First-principles data

r2SCAN predicts that Zr3Ni2IrAl3 (P-62m) has a n(Zr 4d) per atom summed over filled states of 3.0, an occupied Zr 4d band centre relative to E_F of -2.26 eV, a n(Ni 3d) per atom summed over filled states of 8.8, an occupied Ni 3d band centre relative to E_F of -2.27 eV, a n(Ir 5d) per atom summed over filled states of 8.1 and an occupied Ir 5d band centre relative to E_F of -3.27 eV.

r2SCAN gives NaGd2RuO6 (P21/c) a n(Gd 5d) per atom summed over filled states of 1.2, an occupied Gd 5d band center relative to the valence band maximum of -3.13 eV, a n(Gd 4f) per atom summed over filled states of 7.1, an occupied Gd 4f band center relative to the valence band maximum of -3.00 eV, a n(Ru 4d) per atom summed over filled states of 5.5 and an occupied Ru 4d band center relative to the valence band maximum of -4.16 eV.

r2SCAN gives TlLa(SeO3)2 (C2/c) a n(La 4f) per atom summed over filled states of 0.2, an occupied La 4f band center relative to the valence band maximum of -2.07 eV, a n(Se 4p) per atom summed over filled states of 2.1, an occupied Se 4p band center relative to the valence band maximum of -4.74 eV, a n(O 2p) per atom summed over filled states of 4.8 and an occupied O 2p band center relative to the valence band maximum of -2.46 eV.

r2SCAN predicts that LaIr2As2 (P4/nmm) has a n(La 5d) per atom summed over filled states of 2.3, an occupied La 5d band centre relative to E_F of -3.00 eV, a n(La 4f) per atom summed over filled states of 0.2, an occupied La 4f band centre relative to E_F of -1.99 eV, a n(Ir 5d) per atom summed over filled states of 7.9 and an occupied Ir 5d band centre relative to E_F of -3.27 eV.

r²SCAN+rVV10 gives LiHgSeI (Pmma) a n(Hg 5d) per atom summed over filled states of 9.9, an occupied Hg 5d band center relative to the valence band maximum of -5.92 eV, a n(Se 4p) per atom summed over filled states of 4.9, an occupied Se 4p band center relative to the valence band maximum of -1.69 eV, a n(I 5p) per atom summed over filled states of 5.7 and an occupied I 5p band center relative to the valence band maximum of -0.99 eV.

r²SCAN+rVV10 predicts that V2PTe2 (R-3m) has a n(Te 5p) per atom summed over filled states of 4.2 and an occupied Te 5p band centre relative to E_F of -2.64 eV.

r2SCAN predicts that Hf2ZnSb3 (P-4m2) has a n(Hf 5d) per atom summed over filled states of 3.3, an occupied Hf 5d band centre relative to E_F of -2.27 eV, a n(Zn 3d) per atom summed over filled states of 9.9, an occupied Zn 3d band centre relative to E_F of -7.44 eV, a n(Sb 5s) per atom summed over filled states of 1.6 and an occupied Sb 5s band centre relative to E_F of -9.51 eV.

r2SCAN gives Na3Y3ZrS8 (R-3m) a n(Y 4d) per atom summed over filled states of 1.7, a n(Zr 4d) per atom summed over filled states of 2.5, a n(S 3p) per atom summed over filled states of 4.9 and an occupied S 3p band center relative to the valence band maximum of -1.63 eV.

r2SCAN predicts that SrAgP2O7 (P21/c) has a n(Ag 4d) per atom summed over filled states of 9.4, an occupied Ag 4d band center relative to the valence band maximum of -2.75 eV, a n(P 3p) per atom summed over filled states of 1.1, an occupied P 3p band center relative to the valence band maximum of -5.68 eV, a n(O 2p) per atom summed over filled states of 5.0 and an occupied O 2p band center relative to the valence band maximum of -3.35 eV.

r2SCAN gives Fe4Co5 (I4/mmm) a n(Fe 3d) per atom summed over filled states of 6.7, an occupied Fe 3d band centre relative to E_F of -3.19 eV, a n(Co 3d) per atom summed over filled states of 7.7 and an occupied Co 3d band centre relative to E_F of -3.05 eV.

r²SCAN+U predicts that LiCeF4 (I4_1/a) has a n(Ce 5d) per atom summed over filled states of 0.9, an occupied Ce 5d band center relative to the valence band maximum of -6.30 eV, a n(Ce 4f) per atom summed over filled states of 1.2, an occupied Ce 4f band center relative to the valence band maximum of -0.35 eV, a n(F 2p) per atom summed over filled states of 5.6 and an occupied F 2p band center relative to the valence band maximum of -5.53 eV.

r²SCAN+U gives MgCo2(PO4)2F2 (P-1) a n(F 2p) per atom summed over filled states of 5.7 and an occupied F 2p band center relative to the valence band maximum of -3.92 eV.